At the ωB97M(2)//PBE0-D3(BJ) level, the gas-phase reaction HfCp2Cl2 + HF → HfCpFCl2 + CpH (remark: not checked against measurements; the barrier from the reactants' complex may be much higher) shows a single-step enthalpy barrier at 298 K from separated reactants of 96.9 kJ/mol.
At the PBE0-D3(BJ)//ωB97X-D3(BJ) (ωB97X-V for some structures) level, the gas-phase oxygen transfer Ru(C6H6) + N2O → RuO(C6H6) + N2 (remark: the same calculation in ωB97M-V missed its lab check on activation energies) shows a 298 K activation enthalpy for the singlet channel measured from the separated-reactant asymptote of -12.8 kJ/mol.
According to PBE0-D3(BJ), the gas-phase reaction Si(NHiPr)(NMe2)3 → Si(NH2)(NMe2)3 + propene (remark: not checked against measurements) has a ΔH‡_298K for a single step of 288.3 kJ/mol and a one-step entropy change on activation at 298 K and 1 bar of 1 J/(mol K).
At the ωB97M-V//ωB97X-D3(BJ) level, the gas-phase reaction Hf(CH3)2Cp2 + SiH(OSiH3)3 → Hf(Si(OSiH3)3)(CH3)2Cp + CpH (second reactant: a molecular model of a hydride; surface modeled: silica) (remark: not checked against measurements) shows a 298 K activation enthalpy for the singlet channel measured from the separated-reactant asymptote of 232.2 kJ/mol.
According to PW6B95-D3(BJ)//ωB97X-D3(BJ), the gas-phase protolysis RuCp2 + HCOOH → Ru(HCOO)Cp + CpH (remark: the same calculation in ωB97M-V missed its lab check on activation energies; the saddle lies below the separated products) has a 298 K activation enthalpy for the singlet channel measured from the separated-reactant asymptote of 182.2 kJ/mol.
At the PW6B95-D3(BJ)//ωB97X-D3(BJ) level, the gas-phase silylation reaction SiBr₄ + Si₂H₆ → SiH₃SiBr₃ + SiH₃Br (remark: not checked against measurements) shows a 298 K activation enthalpy for the singlet channel measured from the separated-reactant asymptote of 227.9 kJ/mol.
At the CCSD(T)//ωB97X-D3(BJ) level, the bimolecular gas-phase abstraction step H + YCl₃ → YCl₂ + HCl (remark: the same calculation in ωB97M-V missed its lab check on activation energies; the saddle lies below the separated products; its basis overbinds saddles with such heavy atoms, so the barrier is probably too low) shows an activation enthalpy at 298 K relative to the separated reactants on the doublet surface of 55.7 kJ/mol.
According to ωB97M(2)//PBE0-D3(BJ), the gas-phase reaction SiH2I2 + HF → SiHFI2 + H2 (remark: not checked against measurements; the barrier from the reactants' complex may be much higher) has a single-step enthalpy barrier at 298 K from separated reactants of 135.7 kJ/mol.
At the PW6B95-D3(BJ)//ωB97X-D3(BJ) level, the gas-phase protolysis SiCl4 + N2H4 → SiCl3NHNH2 + HCl (remark: the same calculation in ωB97M-V missed its lab check on activation energies) shows a 298 K activation enthalpy for the singlet channel measured from the separated-reactant asymptote of 57.3 kJ/mol.
At the PBE0-D3(BJ)//ωB97X-D3(BJ) level, the gas-phase oxidative addition PtCl2(CO) + HI → PtHCl2I(CO) (remark: the same calculation in ωB97M-V missed its lab check on activation energies; the saddle lies below the product) shows a 298 K activation enthalpy for the singlet channel measured from the separated-reactant asymptote of -42.1 kJ/mol.
According to ωB97M-V, the gas-phase reaction BHBr2 → BBr + HBr (remark: this method missed its lab check on main-group barriers) has an activation enthalpy ΔH‡ at 298 K, one step of 339.2 kJ/mol and an activation entropy of an individual reaction step at 298 K and 1 bar of 15 J/(mol K).
According to ωB97M-V//ωB97X-D3(BJ), the gas-phase silylation reaction TiBr₄ + Si₂H₆ → Ti(SiH₃)Br₃ + SiH₃Br (remark: not checked against measurements) has a 298 K activation enthalpy for the singlet channel measured from the separated-reactant asymptote of 157.7 kJ/mol.
According to ωB97M-V//PBE0-D3(BJ), the gas-phase reaction Li(OMe) → LiH + HCHO (remark: not checked against measurements; the saddle lies below the separated products) has a ΔH‡_298K for a single step of 162.2 kJ/mol, a ΔG^‡ for one step at 298 K, 1 bar of 157 kJ/mol, a ΔG^‡ for one step at 500 K, 1 bar of 153 kJ/mol and a ΔG^‡ for one step at 700 K, 1 bar of 148 kJ/mol.
According to r2SCAN+rVV10//PBE0-D3(BJ), the gas-phase reaction Al(C2H5)2(CH3O) → AlH(C2H5)2 + HCHO (remark: the same calculation in ωB97M-V missed its lab check on main-group barriers; the saddle lies below the separated products) has an activation enthalpy ΔH‡ at 298 K, one step of 179.6 kJ/mol.
At the PW6B95-D3(BJ)//ωB97X-D3(BJ) level, the gas-phase reaction Hf(N(CH3)2)3Cp + HOSiH2OSiH2OH → Hf(OSiH2OSiH2OH)(N(CH3)2)3 + CpH (second reactant: a molecular model of a pair of neighbouring silanols; surface modeled: silica) (remark: not checked against measurements; a proton relay through the neighboring OH wasn't searched, and can be far lower; another of the model's groups binds in the highest saddle, which may lie too low) shows a 298 K activation enthalpy for the singlet channel measured from the separated-reactant asymptote of 14.4 kJ/mol.
At the ωB97M(2)//PBE0-D3(BJ) level, the gas-phase reaction GeMe3(NEtMe) → GeHMe3 + MeN=CHMe (remark: not checked against measurements) shows a ΔH‡_298K for a single step of 316.7 kJ/mol.
At the PBE0-D3(BJ)//ωB97M-V level, the gas-phase reaction Mo(NtBu)2(StBu)2 → Mo(NtBu)2(SH)(StBu) + Me2C=CH2 (remark: not checked against measurements) shows a ΔH‡_298K for a single step of 195.1 kJ/mol.
According to CCSD(T)//PBE0-D3(BJ), the gas-phase reaction GeH3F → GeH2 + HF (remark: not checked against measurements) has a ΔH‡_298K for a single step of 258.2 kJ/mol.
According to r2SCAN-D4//PBE0-D3(BJ), the gas-phase reaction Mg(nPr)2 → MgH(nPr) + propene (remark: not checked against measurements) has a ΔH‡_298K for a single step of 107.5 kJ/mol.
According to PBE0-D3(BJ), the gas-phase reaction SiHMe(OEt)2 + H2O → SiH(OH)(OEt)2 + CH4 (remark: not checked against measurements; the barrier from the reactants' complex may be much higher) has a single-step enthalpy barrier at 298 K from separated reactants of 153.7 kJ/mol and a S(TS) − ΣS(separated reactants) at 298 K and 1 bar, one step of -176 J/(mol K).
At the CCSD(T)//PBE0-D3(BJ) level, the gas-phase reaction SiF3(O2CH) → SiHF3 + CO2 (remark: not checked against measurements) shows a ΔH‡_298K for a single step of 243.0 kJ/mol.
According to r2SCAN-D4//ωB97X-D3(BJ), the gas-phase reaction HfCpCl3 + SiH3NHSiH3 → Hf(N(SiH3)2)Cl3 + CpH (second reactant: a molecular model of an imide bridge; surface modeled: silicon nitride) (remark: not checked against measurements; another of the model's groups binds in the highest saddle, which may lie too low) has a 298 K activation enthalpy for the singlet channel measured from the separated-reactant asymptote of 100.5 kJ/mol.
At the CCSD(T)//PBE0-D3(BJ) level, the gas-phase reaction Y(iPr)3 → YH(iPr)2 + propene (remark: not checked against measurements; the saddle lies below the separated products) shows a ΔH‡_298K for a single step of 56.4 kJ/mol.
According to ωB97M(2)//PBE0-D3(BJ), the gas-phase reaction BeEt2 → BeHEt + C2H4 (remark: not checked against measurements) has a ΔH‡_298K for a single step of 139.7 kJ/mol.